Calculated properties

r2SCAN predicts that the Σ11 (332)[1-10] symmetric tilt grain boundary in fcc Ir has a shortest Ir–Ir interatomic distance of 2.52 Å.